DFT results

## LaNiGeSi2 in I4mm
DFT (r2SCAN) results
mean interband ε2 from 800 to 2500 nm: 36

## Cl6MgMnNa2 in R3, no. 146
r2SCAN+U results
mean electron mass: 15.00 m_e

## F8RbRuTl2 in P2/m, no. 10
DFT (r2SCAN) results
field gradient Vzz (Ru): -4.19 ×10²¹ V/m²
field gradient's asymmetry (Ru): 0.69
quadrupole coupling size (Ru): 46.6 MHz
highest NQR line (Ru): 13.0 MHz

## AuZn15 in P-6m2, no. 187
DFT (r2SCAN) results
shear modulus: 33.8 GPa
Young's modulus: 90.8 GPa
Poisson ratio: 0.34
density: 8.56 g/cm³
hydrostatic bulk modulus: 93.3 GPa
universal anisotropy index: 3.5

## Na2Cu2Si4O11·2H2O in P-1
hybrid DFT (HSE06) results
theoretical band gap: 4.50 eV

## C8H3BrS3 in P21/c, no. 14
r2SCAN+rVV10 results
field gradient Vzz (Br): 76.6 ×10²¹ V/m²
field gradient's asymmetry (Br): 0.07
quadrupole coupling size (Br): 571 MHz
highest NQR line (Br): 286 MHz

## NiPt2Te4 in C2/m, no. 12
DFT (r2SCAN) results
colour CIELAB (L*): 81
colour CIELAB (a*): 2
colour CIELAB (b*): 9
colour CIELAB (C*): 9

## CuScZn in P-6m2, no. 187
DFT (r2SCAN) results
field gradient Vzz (Sc): -1.12 ×10²¹ V/m²
field gradient's asymmetry (Sc): 0.00
quadrupole coupling size (Sc): 5.96 MHz
highest NQR line (Sc): 1.28 MHz
field gradient Vzz (Cu): 6.67 ×10²¹ V/m²
field gradient's asymmetry (Cu): 0.00